1. H at the coincidence interface of Mo(110) with two sheets of graphene, most stable interstitial site, one solute atom per 1.12 nm², matched at 16:22 surface cells, rotated by 6.2°, graphene strained by -0.1% and -2.6%: r2SCAN+rVV10 (remark: not checked against measurements; an idealized interface, with no sites tried inside the graphene) E_seg vs. interstitial solute in bulk Mo (E_seg < 0: segregation favored) -1.04 eV